Simulation summary

- 4H-SiC in No. 186, carbon monovacancy, in its lowest form at each charge: HSE06 (remark: not checked against measurements) change in defect formation energy at -1.5% volumetric strain under hydrostatic deformation, charge state 0 -52 meV, change in defect formation energy at +1.5% volumetric strain under hydrostatic deformation, charge state 0 40 meV, E_form(ε_biax = -2%) − E_form(ε_biax = 0), (001) plane, q = 0 -243 meV, E_form(ε_biax = +2%) − E_form(ε_biax = 0), (001) plane, q = 0 55 meV, strain-induced shift in formation energy for the lowest-energy defect orientation, uniaxial stress along [100], -1% strain, q = 0 -158 meV, strain-induced shift in formation energy for the lowest-energy defect orientation, uniaxial stress along [100], +1% strain, q = 0 -40 meV
- wurtzite AlN in P63mc, Ga on Al's site next to O on N's site, in its lowest form at each charge: HSE06 (remark: not checked against measurements) ΔE_form at ε_vol = -1.5% (hydrostatic), q = +1, EF at VBM 27 meV, ΔE_form at ε_vol = +1.5% (hydrostatic), q = +1, EF at VBM -26 meV, E_form(ε_biax = -2%) − E_form(ε_biax = 0), (001) plane, q = +1, EF = EV -138 meV, E_form(ε_biax = +2%) − E_form(ε_biax = 0), (001) plane, q = +1, EF = EV 133 meV, E_form(ε = -1%) − E_form(ε = 0), uniaxial σ ∥ [100], q = +1, EF = EV, lowest-energy orientation -32 meV, E_form(ε = +1%) − E_form(ε = 0), uniaxial σ ∥ [100], q = +1, EF = EV, lowest-energy orientation 25 meV
- baddeleyite-type HfO2, defect pair of a tungsten dopant on a hafnium site and a hafnium monovacancy, in its lowest form at each charge: HSE06 (remark: not checked against measurements) ΔE_form at ε_vol = -1.5% (hydrostatic), q = -2, EF at VBM 11 meV, ΔE_form at ε_vol = +1.5% (hydrostatic), q = -2, EF at VBM -4 meV, E_form(ε_biax = +2%) − E_form(ε_biax = 0), (001) plane, q = -2, EF = EV -236 meV, change in defect formation energy at -1% strain under uniaxial stress along [100], charge state -2, Fermi level at the VBM 97 meV, change in defect formation energy at +1% strain under uniaxial stress along [100], charge state -2, Fermi level at the VBM -105 meV
- α-Al2O3, interstitial platinum atom, in its lowest form at each charge: HSE06 (remark: not checked against measurements) change in defect formation energy at -1.5% volumetric strain under hydrostatic deformation, charge state 0 585 meV, change in defect formation energy at +1.5% volumetric strain under hydrostatic deformation, charge state 0 -603 meV, E_form(ε_biax = -2%) − E_form(ε_biax = 0), (001) plane, q = 0 941 meV, E_form(ε_biax = +2%) − E_form(ε_biax = 0), (001) plane, q = 0 -1063 meV, strain-induced shift in formation energy for the lowest-energy defect orientation, uniaxial stress along [100], -1% strain, q = 0 151 meV, strain-induced shift in formation energy for the lowest-energy defect orientation, uniaxial stress along [100], +1% strain, q = 0 -195 meV
- c-Si, interstitial hafnium atom, in its lowest form at each charge: HSE06 (remark: the spin is unsure) ΔE_form at ε_vol = -1.5% (hydrostatic), q = +2, EF at VBM 154 meV, ΔE_form at ε_vol = +1.5% (hydrostatic), q = +2, EF at VBM -147 meV, change in defect formation energy at -2% biaxial strain in the (001) plane, most favorable orientation, charge state +2, Fermi level at the VBM 422 meV, change in defect formation energy at +2% biaxial strain in the (001) plane, most favorable orientation, charge state +2, Fermi level at the VBM 72 meV, E_form(ε = -1%) − E_form(ε = 0), uniaxial σ ∥ [110], q = +2, EF = EV, lowest-energy orientation 199 meV, E_form(ε = +1%) − E_form(ε = 0), uniaxial σ ∥ [110], q = +2, EF = EV, lowest-energy orientation 10 meV